compound, space group, case, method, remark, ΔE_sub [eV]
CsO2, I4/mmm, "S substituting for O, under -2% of biaxial strain in the (001) plane, 1 in 16", LDA, doubtful: it includes the strain energy of another functional's geometry, -0.20
WHfSTe3, P3m1, "Ta substituting for Hf, 1 in 4", optB88-vdW, -, 1.47
CuBiSeO, P4/nmm, "arsenic substituting for selenium (As_Se), 1 in 8", MACE-MPA-0 (machine-learned potential), -, 0.76
Sc₄GeTe₇, P-3m1, "iodine substituting for tellurium (I_Te) (site 4 of 4), 1 in 21", rev-vdW-DF2, -, 0.49
Se, P3₁21, "iodine substitutional (I_Se), 1 in 27", PW91, doubtful: it includes the strain energy of another functional's geometry, 0.94
Mg₇Li, P-6m2, "copper substituting for magnesium (Cu_Mg) (site 3 of 3), under +0.5% of biaxial strain in the (0001) plane, 1 in 21", r2SCAN, -, 0.39
In2GaPAs2, Imm2, "Ti substituting for In (next to 4 As), 1 in 10", MACE-MPA-0 (machine-learned potential), -, 0.17
Zn₂CdMg₃O₆, P3m1, "silver substituting for magnesium (Ag_Mg) (site 3 of 3), 1 in 9", MACE-MPA-0 (machine-learned potential), -, 5.47
Li2NbBiO6, R3, "Sn substituting for Bi, 1 in 4", LDA, -, -0.71
CuMgO₂, P2₁/m, "silver substituting for copper (Ag_Cu) (site 2 of 2), 1 in 8", SevenNet-0 (machine-learned potential), -, 1.01
NbYSe₄, P2/m, "tungsten substituting for niobium (W_Nb), 1 in 4", rev-vdW-DF2, -, 1.92
GaInAu, F-43m, "lead substituting for indium (Pb_In), 1 in 8", PET-OMAD-S (machine-learned potential), -, 0.56